Calculated properties

bare (111) face of copper, bis(ethylcyclopentadienyl)ruthenium adsorbed on a full inhibitor layer of benzotriazole (bound by benzotriazole → C6H4N3* + ½ H2; 4.7 per nm²), less one molecule per cell,, 1.48 nm² periodic slab model by transition-state theory on r²SCAN+rVV10 (remark: not checked against measurements; with estimated vibrations) => Arrhenius activation energy for molecular desorption (250 °C) 0.58 eV, log10 of the pre-exponential factor for molecular desorption in s⁻¹ at 250 °C 18.2, log10 of the rate coefficient for molecular desorption in s⁻¹ at 150 °C 11.4, log10 of the rate coefficient for molecular desorption in s⁻¹ at 250 °C 12.7
MoHO$_2$Br on the (110) surface of molybdenum by RPBE//rev-vdW-DF2 (remark: the same calculation in rev-vdW-DF2 missed its lab check; some starts fell apart, so it may be short-lived) => E$_f$ (vs. Mo(s), HBr(g), H$_2$O(g), H$_2$(g)) -2.96 eV
ZrB$_2$ (P6/mmm), Mo diffusing interstitially by RPBE on r²SCAN geometries (remark: not checked against measurements) => in-plane migration barrier, (001) plane 1.73 eV, migration energy for three-dimensional diffusion 1.83 eV, energy of the true interstitial relative to the lowest-energy configuration, in which it occupies a host site 0.84 eV, interstitial migration energy E$_m$ along a path that never takes a substitutional site 0.89 eV
CNH on Al-terminated RuAl(100) by rev-vdW-DF2 => net Bader charge of the adsorbate -2.42 e, work function change upon adsorption at one adsorbate per 1.07 nm² 0.14 eV, highest harmonic vibrational frequency of the adsorbate 3306 cm^-1
the reaction WOBr* → WBr* + O* on W(110) by rev-vdW-DF2 (remark: this method puts whole depositions too far uphill) => ΔE$_{rxn}$ (species adsorbed separately) 0.12 eV
TiN(111), with a full layer of O in the places of the next N, after adsorbing 6.5 Cl per nm², in-plane supercell area: 0.93 nm2 by r²SCAN+rVV10 (remark: a rebuilt layer, which a real surface needn't reach) => back bonds broken per computational cell 12
amorphous SiO$_2$ bearing 4.1 OH groups per square nanometer, Cl atom (in Cl2Ta; bonded to Ta; accepting an H bond from O) of the adsorbed product of the step O-H* + (O)2TaCl3* → (O)3TaCl2* + HCl (earlier: TaCl5 binds at O-H and loses Cl as HCl, then the grafted group loses Cl as HCl to another O-H), adsorbed at a surface density of 0.69 × 10¹⁴ per cm² by PBEsol ΔSCF on r²SCAN+rVV10 geometries (remark: not checked against measurements; one small patch, and a learned potential made the glass; the surface is metastable, as it has a lower form; the product may have lower forms) => shift in chlorine 2p3/2 binding energy from the average for nonequivalent chlorine atoms bonded to tantalum in TaCl$_5$ vapor -1.02 eV
the reaction CHCHCHCCHCHO* + O* → CHCHCHCCHCO* + OH* on Ir(111) by optB88-vdW//rev-vdW-DF2 (remark: not checked against measurements) => ΔE$_{rxn}$ (species adsorbed separately) -0.16 eV
non-crystalline InGaZnO$_4$ formed by cooling at 270 kelvin per picosecond, O atom (bonded to 2 In, 1 Ga and 1 Zn at 1.84 to 2.30 Å), pristine, quenched model 2 by r2SCAN (remark: such values missed their lab check; a learned potential made the glass) => ¹⁷O quadrupole coupling constant (C_Q) -3.05 MHz, EFG asymmetry parameter η 0.64
dissociation of adsorbed N$_2$H$_4$ to adsorbed NH$_2$NH and H on Ru(0001) with 2.5 preadsorbed acetylacetonate ligands per nm², 1.59 nm² cell, acac: acetylacetonate by optB88-vdW//rev-vdW-DF2 (remark: the same calculation in rev-vdW-DF2 missed its lab check on clean surfaces' barriers; the barrier may be too high, as the path starts above the reactants' lowest state; any barrier to entering the layer is left out) => TS energy vs. gas-phase reactant -1.03 eV
hexagonal wurtzite AlN with a cation-site Ti fraction of 8.33% and an anion-site C fraction of 8.33%, fully relaxed, single Al$_{44}$Ti$_4$C$_4$N$_{44}$ SQS by r2SCAN => static dielectric constant in the c-plane, strain-clamped 8.64, low-frequency dielectric constant for E ∥ c, clamped cell 10.87
Si(001)-(2×1) with all other surface sites capped by H, reaction SiH2CH3* + H* → SiH2* + CH4(g) (elimination from an adsorbed fragment; the group's CH3 leaves with the other site's H) at neighbouring atoms of two dimers in one row (Si-SiH2CH3 and Si-H), 2.36 nm² simulation cell by HSE06-D3(BJ)//r²SCAN+rVV10 (remark: not checked against measurements; the path's product lies well above the lowest) => energy of reaction to the separated products 2.58 eV, energy change of reaction up to the adsorbed products 2.40 eV, E$_{des}$ of the gaseous product 0.18 eV
W_4/ML-MoSe$_2$ (ML = monolayer), no reaction with the surface by PBEsol (remark: the same calculation in r2SCAN+rVV10 missed its lab check; rests on an intact structure that is metastable against reacting with the surface) => energy of the heaped or upright form less the flat-lying form -1.36 eV
single gas-phase pair of neutral Xe and Bi atoms, energies in the center-of-mass system, collision at zero impact parameter, lowest state found by scalar-relativistic CCSD(T) (remark: not checked against measurements) => distance of closest approach r$_0$ at E = 300 eV 1.072 Å
monoclinic HfO$_2$, Zr–H defect pair (Zr$_\text{Hf}$–H$_\text{i}$), N↑ − N↓ equivalent to 1 μB at q = 0 and 0 μB at q = -1, higher-lying local minimum at q = 0 by HISS (remark: one charge is never the lowest (negative U); one vibration describes it poorly; the host also self-traps holes; such values missed their lab check) => PL FWHM (0 K, hole capture, initial charge -1) 0.62 eV
hydrogen-terminated 4H-SiC (000$\bar{1}$) with bilayer-height steps, reaction Al(CH3)3(g) + H* → Al(CH3)2* + CH4(g) (exchange with a surface group; the two bonds swap partners) at a surface Si atom at a step's edge, 2.62 nm² simulation cell by RPBE//r²SCAN+rVV10 (remark: not checked against measurements) => activation barrier relative to the adsorbed state 1.87 eV, ΔE$_{TS}$ with reactants at infinite separation as reference 2.00 eV, activation energy of the reverse reaction starting from the adsorbed products 1.61 eV, energetic span of the reaction path, desorption included (largest rise from any state to a later one) 2.00 eV
β-Si3N4(0001) with 6.0 NH2 and 6.0 NH per nm², Hf atom (in F5H5HfN3W; bonded to 3 N and F, and to 3 N of the surface) of the adsorbed product of the step Hf-N-H* + WF6 → Hf-N-WF5* + HF (earlier: HfCl4 binds at N-H and loses Cl as HCl, then NH3 replaces the grafted group's Cl with NH2, releasing HCl (three times)), coverage 0.67 per nm² by r²SCAN ΔSCF on r²SCAN+rVV10 geometries (remark: its lab check passed, but had no case like this; its calibration, in a metal, may not carry over; the product may have lower forms; less sure for a transition metal in a compound) => Hf 4f7/2 BE (vs. E$_{vac}$ of the adsorbate-free surface, one-point calibration to experiment) 19.87 eV
polar Pca2₁ phase of HfO$_2$ with 6.25 cat.% Fe and compensating vacancies on 1.56% of O sites, at zero stress, single quasirandom Hf$_{30}$Fe$_2$O$_{63}$ supercell without domain walls, tensor axes: 1 long axis, 3 along P (P = 0 in fluorite) by r2SCAN (remark: not checked against measurements) => piezo coefficient d33 -2.0 pm/V, piezo coefficient d31 -6.5 pm/V, piezo coefficient d32 -2.1 pm/V, piezo coefficient d15 -5.2 pm/V, piezo coefficient d24 6.4 pm/V, d33,f piezo coefficient of a clamped thin film (c-axis direction) -4.07 pm/V
CH$_3$CCH adsorbed on C49 TiSi$_2$(021) with Si termination (a < c < b setting) by rev-vdW-DF2 (remark: this method missed its lab check on binding energies) => harmonic-oscillator adsorption free energy at 10 Pa, 200 °C -0.87 eV, harmonic-oscillator adsorption free energy at 10 Pa, 300 °C -0.60 eV, harmonic-oscillator adsorption free energy at 10 Pa, 400 °C -0.32 eV
GaAs, interstitial Zn (Zn$_\text{i}$), net charge +2 per defect, number density 1 x 10^20/cm^3, scattering by free charge carriers excluded by HSE06 (partly with r²SCAN force constants) + T-matrix and Boltzmann transport (remark: the same calculation in r2SCAN missed its lab check on dopants that give free carriers; the defect's scattering is probably a little low) => average defect scattering rate of 0.5 THz phonons from the force-constant difference alone 0.010 ns⁻¹, average defect scattering rate of 1 THz phonons from the force-constant difference alone 0.23 ns⁻¹, average defect scattering rate of 1.5 THz phonons from the force-constant difference alone 3.0 ns⁻¹, average defect scattering rate of 2 THz phonons from the force-constant difference alone 55 ns⁻¹, average defect scattering rate of 3 THz phonons from the force-constant difference alone 33 ns⁻¹, average defect scattering rate of 4 THz phonons from the force-constant difference alone 75 ns⁻¹
Cu3Au-type Pd$_3$Sn, DFT-r2SCAN optimised crystal structure by r²SCAN+SOC => areal ballistic conductance for transport normal to the (001) plane 0.163 ×10¹⁵ S/m², areal ballistic conductance for transport normal to the (110) plane 0.164 ×10¹⁵ S/m², areal ballistic conductance for transport normal to the (111) plane 0.157 ×10¹⁵ S/m²
gaseous InMe2(acac)⁻, doublet, anion of: (acetylacetonato)dimethylindium by ωB97X-D3(BJ) => ZPE 4.902 eV
aqueous ligand substitution [NbCl$_5$(H$_2$O)] + Cl⁻ → [NbCl$_6$]⁻ + H$_2$O by r²SCAN-D4/SMD//B3LYP-D4 with no outer waters (remark: the same calculation in ωB97M-V/SMD missed its lab check; the method's mean absolute error on like measurements is 8.8 log units) => log K for binding at 25 °C 11.2
the aqueous equilibrium [AsO2(HO2)2]⁻ + H2O2 + H2O ⇌ [As(HO2)3(OH)3]⁻, ligand, in any protonation state: peroxide by r²SCAN-D4/SMD//B3LYP-D4 with 12 explicit outer waters (remark: not checked against measurements, and ωB97M-V/SMD's mean absolute error on binding constants is 1.8 log units) => base-10 logarithm of the equilibrium constant at 25 °C 0.4